Simulation summary

According to r²SCAN+rVV10, an isolated slab with 12 metal-atom layers built from bulk P21/c Hf0.5Zr0.5O2 in the (-101) orientation (Hf planes alternating with Zr planes, no capping or adsorbates) (remark: this method missed its lab check) has a bulk-referenced out-of-plane strain between cation planes 1 and 2 (labeled from the surface, two-face average) of -9.6 %, a bulk-referenced out-of-plane strain between cation planes 2 and 3 (labeled from the surface, two-face average) of -1.6 %, a bulk-referenced out-of-plane strain between cation planes 3 and 4 (labeled from the surface, two-face average) of 1.0 %, a bulk-referenced out-of-plane strain between cation planes 4 and 5 (labeled from the surface, two-face average) of -0.8 %, a bulk-referenced out-of-plane strain between cation planes 5 and 6 (labeled from the surface, two-face average) of -0.2 % and a bulk-referenced out-of-plane strain between cation planes 6 and 7 (labeled from the surface, two-face average) of 0.1 %. According to r²SCAN+rVV10, a t-ZrO2 (110) slab in vacuum (P42/nmc, 12 cation layers) (indices defined for lattice constants 3.6, 3.6, 5.2 Å, nothing adsorbed) (remark: this method missed its lab check; it may have no barrier to the lower form; only metastable) has a bulk-referenced out-of-plane strain between cation planes 1 and 2 (labeled from the surface, two-face average) of 5.0 %, a bulk-referenced out-of-plane strain between cation planes 2 and 3 (labeled from the surface, two-face average) of 1.8 %, a bulk-referenced out-of-plane strain between cation planes 3 and 4 (labeled from the surface, two-face average) of 0.9 %, a bulk-referenced out-of-plane strain between cation planes 4 and 5 (labeled from the surface, two-face average) of 0.5 %, a bulk-referenced out-of-plane strain between cation planes 5 and 6 (labeled from the surface, two-face average) of 0.2 % and a bulk-referenced out-of-plane strain between cation planes 6 and 7 (labeled from the surface, two-face average) of 0.1 %.